Al₄In₂N₅As (space group P3m1, no. 156) by PET-OMat-S (machine-learned potential) -> cell volume per atom 14.1 Å^3/atom
ScZrBi (space group P4/nmm) by WC -> cell volume per atom 23.8 Å^3/atom
Ru3PtNi2 (space group Pmma) by GGA-PBEsol -> cell volume per atom 12.7 Å^3/atom
SnHgCu₂Te₄ (space group I4̄2m, no. 121), (100)-plane biaxial strain: -1.5% by r²SCAN -> cell volume per atom 29.9 Å^3/atom
Sc₄SeS₂ (space group R3̄m, no. 166) by r²SCAN -> cell volume per atom 19.9 Å^3/atom
ordered Ga₀.₈Al₀.₂Sb (space group Cm, no. 8), +0.75% axial strain in the [0001] direction by PET-MAD-S 1.6 (machine-learned potential) -> cell volume per atom 29.2 Å^3/atom
Si₁₀H₁₆O₅ (space group P1, no. 1), P = 2 GPa by rVV10 -> cell volume per atom 12.1 Å^3/atom
CoRu₈Nb₂Ta (space group Cm, no. 8), (001)-plane biaxial strain: -1% by GGA-PBEsol -> cell volume per atom 13.8 Å^3/atom
Hf4C2TeSe (space group P-6m2) by SevenNet-l3i5 (machine-learned potential) -> cell volume per atom 17.0 Å^3/atom
Rb2K2Ag2AsP (space group P1), P1 order with 67% unlike pairs by r²SCAN -> cell volume per atom 30.5 Å^3/atom
Mo₂TiSiN₂ (space group P4mm, no. 99) by GGA-PBEsol -> cell volume per atom 11.8 Å^3/atom
InAl₂PtSr₃Sb₂ (space group Amm2, no. 38) by r²SCAN -> cell volume per atom 27.0 Å^3/atom